DFT results

MgZn2Te3 in Cc, (010) surface, 13.2 Å film / HSE12s / theoretical band gap 2.83 eV